First-principles data

- bare rutile SnO2(110), ordered monolayer of the phosphonic acid C18H39O3P (R-PO(OH)2 → RPO3H* + H*, R = octadecyl, H* on a surface anion), molecular coverage 3.11 nm⁻², 2 per periodic cell: BEEF-vdW on rev-vdW-DF2 geometries (remark: this kind of calculation missed its lab check; sensitive to the slab's thickness; such changes were mostly too negative; a proton has passed between the heads, so the equation gives their average form) vacuum level shift ΔE_vac on coating, excluding band bending -1.43 eV
- hydroxylated monoclinic-phase ZrO2 (-111), bridging OH site density 4.5 per nm², reaction O-Zr(C5H5)(NMe2)2* + H2O → O-Zr(C5H5)(NMe2)(OH)* + HNMe2 (co-reactant's ligand exchange; following O-H* + ZrCp(NMe2)3 → O-Zr(C5H5)(NMe2)2* + HNMe2; the grafted Zr is bonded to two O of the surface), surface supercell of 1.33 nm²: ωB97M-V//r²SCAN+rVV10 (remark: not checked against measurements; includes a rearrangement after desorption) desorption energy of the volatile product -0.82 eV
- amorphous ternary oxide containing indium and zinc in a mole ratio of 1 to 1, 20 non-hydroxyl O atoms (those within 4 Å of the defect) at an O vacancy holding two H (charge +2; as one H on metal and a hydroxyl; the missing O was bonded to 2 In and 1 Zn; nearest metals Zn at 1.9 Å, In at 2.0 Å, In at 2.3 Å, In at 3.2 Å and In at 3.4 Å): r2SCAN meta-GGA (remark: not checked against measurements; a learned potential made the glass; without the cell's charged background, about 0.2 eV higher per unit of positive charge) mean O 1s binding energy shift in the initial-state approximation, relative to the same atoms without the defect 0.12 eV
- a 4-atom Pd cluster on Ru(0001), lowest form found, unreacted with the surface: r²SCAN+rVV10 (remark: this method missed its lab check; a larger cell may hold a lower, longer shape) −E_form per atom of the adsorbed cluster, relative to isolated adatoms (positive = stable) 0.26 eV, energy to remove one atom from the cluster as an isolated adatom 0.40 eV, cluster binding energy per atom with respect to atoms in vacuum (> 0 if bound) 4.37 eV, energy required to break up into separate 2- and 2-atom clusters on the surface 0.59 eV
- aqueous cleavage of the Si-H bond of Si(SiH3)3-H (a cluster model of silicon) by HF with acetic acid, direct mechanism with no adduct intermediate, 3 additional explicit waters, preformed etchant complex at 1 mol/L: ωB97M-V/SMD//B3LYP-D4 (remark: this method missed its lab check) in vacuo electronic energy contribution to the free energy of activation at 25 °C 62.6 kJ mol⁻¹, solvation part of ΔG_act (continuum model, T = 25 °C) -20.0 kJ mol⁻¹, ZPE contribution to ΔG‡ at 25 °C -7.1 kJ mol⁻¹, thermal correction to ΔH‡ at 25 °C (ZPE not included) 1.6 kJ mol⁻¹, -TΔS term in the Gibbs free energy barrier at 25 °C 52.2 kJ mol⁻¹
- amorphous Al2O3 with OH (rearranged, 7.2 HF adsorbed per nm²), cell area 1.11 nm²: r²SCAN+rVV10 (remark: a rebuilt layer, which a real surface needn't reach; from a provisional projection; one patch of a glass that a learned potential made) average ICOHP of the intact Al–O back bonds before surface modification (lifted surface Al bonded to 2 added F) -4.61 eV, post-modification average ICOHP of the intact back-bonds to O from a raised surface Al coordinated to 2 added F -5.63 eV
- W (Pm-3n, No. 223), O bound to a monovacancy, the lowest of the inequivalent W sites, O next to 4 W, including the vacancy's formation, O taken from O2 gas: RPBE on rescaled r²SCAN geometries (remark: not checked against measurements) heat of solution without zero-point correction 1.95 eV, ZPE-corrected solution energy (ZPE from r2SCAN) 1.97 eV
- wurtzite AlN co-doped with Mg (25% of cation sites) and Ta (12.5% of cation sites), (0001) film, +1% epitaxial strain, one Al30Mg12Ta6N48 SQS supercell: r²SCAN+rVV10 (remark: this method missed its lab check) ε∞,⊥ 4.77, high-frequency dielectric constant parallel to the c axis 5.12
- (3-aminopropyl)triethoxysilane adsorbed on amorphous SiO2 with 2.1 OSiMe3 and 2.1 OH per nm², coverage 0.69 per nm², intact: ωB97M-V//r²SCAN+rVV10 (remark: not checked against measurements; distant slab atoms move, so it may depend on the cell's size; one small patch, and a learned potential made the glass; the surface is metastable, as it has a lower form) E_ads (negative for stable adsorption) -1.34 eV
- reaction Al(N(CH3)2)(CH3)* → Al(N(CH3)2)* + CH3* on Al/Sc-terminated Al3Sc(111): rev-vdW-DF2 (remark: this method missed its lab check) ETS − EIS, with the adsorbed reactant as initial state 1.34 eV
- gaseous RuHF, name: fluorohydridoruthenium: PBE0-D3(BJ)//ωB97X-D3(BJ) (remark: not checked against measurements) vertical detachment energy (VDE) of the anion 1.87 eV
- capture of a free electron by vapor-phase C2H5Br with dissociation to CH2Br⁻ + CH3, parent molecule: bromoethane: r²SCAN-D4//ωB97X-D3(BJ) (remark: not checked against measurements) 0 K thermochemical limit for the reaction 2.75 eV
- hydroxylated monoclinic HfO2(-111) surface (2.3 terminal OH/nm², 2.3 bridging OH/nm²), Hf atom (in Cl3Hf; bonded to 3 Cl, and to 3 O of the surface) of reacted HfCl4 (split into Cl3Hf (on Hf and O) and Cl (on Hf)), θ = 0.76 nm⁻²: HSE06 ΔSCF on r²SCAN+rVV10 geometries (remark: its lab check passed, but had no case like this; other products may be lower; less sure for a transition metal in a compound) ΔEB(Hf 4f7/2) relative to the substrate line 0.62 eV
- amorphous WO3 with 4.1 OH per nm² (a model of tungsten's native oxide), carrying the product of O-H* + MoO2Cl2 → O-MoO2Cl* + HCl, reaction MoO2Cl* + H2 → MoHOCl(OH)*, supercell area of 1.46 nm²: r²SCAN+rVV10 (remark: one patch of a glass that a learned potential made; the precursor's own reaction is doubtful) dTS(H–O) of the bond formed in the reaction 1.24 Å, dTS(Mo–H) of the bond formed in the reaction 1.86 Å, transition-state distance of the cleaved H-H bond 1.07 Å, lower limit of the transition-state imaginary frequency 1516 cm-1
- Hf(CH3)2(ads) → Hf(CH2)(CH3)(ads) + H(ads) on HfN(100) with mixed Hf/N termination: harmonic transition-state theory on RPBE//rev-vdW-DF2 (remark: the program warned about an electronic state; the barrier may be too low, as DFT didn't follow the whole path) 200 °C forward rate constant, log10(k/s⁻¹) 6.1, 300 °C forward rate constant, log10(k/s⁻¹) 7.3, 400 °C forward rate constant, log10(k/s⁻¹) 8.2, log10 of the reverse rate coefficient in s⁻¹ per surface site at 300 °C, for unit coverages of the reacting species 5.5
- ScGe2 (Cmcm, No. 63), (110)-oriented single crystal, current direction [001], completely diffuse boundary scattering at the surfaces: r²SCAN + a Boltzmann size-effect model (remark: not checked against measurements; its bulk resistivity comes from a calculation that missed its lab check) resistivity of a 5 nm wide square wire at 295 K 31.3 uOhm cm, resistivity of a 10 nm wide square wire at 295 K 21.9 uOhm cm, resistivity of a 20 nm wide square wire at 295 K 17.4 uOhm cm